orthorhombic Co<sub>4</sub>Fe [Immm] / MEAM (force field) / bulk modulus: 198 GPa
monoclinic Ti<sub>2</sub>GeO<sub>6</sub> [C2] / MACE-MPA-0 (machine-learned potential) / bulk modulus: 19 GPa
hexagonal ZnMg<sub>7</sub> [P-6m2] / PBE / bulk modulus: 38 GPa
monoclinic Be<sub>4</sub>Si<sub>3</sub>GeAs<sub>4</sub>P<sub>4</sub> [Cm] / SevenNet-0 (machine-learned potential) / bulk modulus: 69 GPa
tetragonal Cu<sub>4</sub>WTi<sub>3</sub> [I4mm] / EAM (force field) / bulk modulus: 130 GPa
tetragonal Pd<sub>3</sub>Co<sub>5</sub>N<sub>2</sub> [I4/mmm] / PET-OMat-S (machine-learned potential) / bulk modulus: 187 GPa
rhombohedral As<sub>3</sub>P [R-3m] / LDA / bulk modulus: 63 GPa
SnSi3 [C2/m] / PET-MAD-S 1.6 (machine-learned potential) / bulk modulus: 73 GPa
orthorhombic CrTiSi<sub>2</sub> [Imm2] / PBEsol / bulk modulus: 172 GPa
orthorhombic ZnCdMgS<sub>2</sub>O [Cmc2<sub>1</sub>] / SevenNet-l3i5 (machine-learned potential) / bulk modulus: 64 GPa
Cs3K3ZnSe4 [P6_3mc] / PET-OMat-S (machine-learned potential) / bulk modulus: 16 GPa
MgCd4SSe4 [Imm2] / PET-OMAD-S (machine-learned potential) / bulk modulus: 51 GPa
ThCu2 [P6/mmm] / MACE-MPA-0 (machine-learned potential) / bulk modulus: 101 GPa
PtPdZn2 [Pmmm] / PET-MAD-S 1.6 (machine-learned potential) / bulk modulus: 151 GPa
hexagonal In<sub>2</sub>SeS [P-6m2] / PBE+D3(BJ) / bulk modulus: 30 GPa
Cd5S2SeTe2 [R3m] / PBEsol / bulk modulus: 49 GPa